An In atom (bonded to 5 O; 3.70 Å from the defect) at an O vacancy holding one H (charge -1; as H on metal; the missing O was bonded to 2 In and 2 Zn; nearest metals Zn at 1.9 Å, In at 2.2 Å, In at 2.3 Å, Zn at 2.3 Å and Zn at 3.0 Å) in amorphous In-Ga-Zn oxide (In:Ga:Zn = 3:1:1) was studied in DFT (r2SCAN) (remark: such values missed their lab check, which had only other elements; a learned potential made the glass; it may ionize in a larger cell; metals trap two of the electrons, and in HSE06 such forms are almost never as stable as charge +1), where its quadrupole coupling C_Q of ¹¹⁵In equals 238 MHz and its field-gradient asymmetry η equals 0.68.
An In atom (neighbours O at 2.16, 2.20, 2.21, 2.22 and 2.49 Å; H at 1.81 Å; nearest metal Ga at 3.02 Å; 1.81 Å from the defect) at an O vacancy with one H 2.1 Å away (charge -1; as H on metal; the missing O was bonded to 1 In and 2 Ga; the metals nearest to the vacant site are Ga at 1.6 Å, Ga at 1.6 Å, In at 2.3 Å, Ga at 3.5 Å and Ga at 3.8 Å) in In-Ga-Zn oxide (amorphous, 2:3:1 metal atomic ratio) was studied in DFT (r2SCAN) (remark: such values missed their lab check, which had only other elements; a learned potential made the glass; metals trap two of the electrons, and in HSE06 such forms are almost never as stable as charge +1), where its quadrupole coupling C_Q of ¹¹⁵In equals -304 MHz and its field-gradient asymmetry η equals 0.28.
Within LAK on r2SCAN geometries, an In atom (neighbours O at 2.13, 2.17, 2.17 and 2.22 Å; H at 1.79 Å; nearest metal In at 3.25 Å; 1.79 Å from the defect) at an O vacancy holding one H (charge -1; as H on metal; the missing O was bonded to 2 In, 1 Ga and 1 Zn; nearest metals Ga at 2.1 Å, In at 2.1 Å, Zn at 2.5 Å, In at 2.5 Å and In at 3.6 Å) in In-Ga-Zn oxide (amorphous, 3:2:1 metal atomic ratio) (remark: such values missed their lab check, which had only other elements; a learned potential made the glass; metals trap two of the electrons, and in HSE06 such forms are almost never as stable as charge +1; includes a lasting rearrangement of the glass) is found to have a quadrupole coupling C_Q of ¹¹⁵In of 360 MHz and a field-gradient asymmetry η of 0.62.
Within DFT (r2SCAN), an In atom (bonded to 5 O; 3.80 Å from the defect) at interstitial H (charge -1; as H on metal; nearest metals In at 1.8 Å, In at 1.8 Å, Ga at 3.0 Å, Ga at 3.1 Å and In at 3.3 Å) in amorphous In-Ga oxide (In:Ga = 2:1) (remark: such values missed their lab check, which had only other elements; a learned potential made the glass; usually not the lowest form at this charge; the sign means little, as η is near 1) is found to have a quadrupole coupling C_Q of ¹¹⁵In of -284 MHz and a field-gradient asymmetry η of 0.93.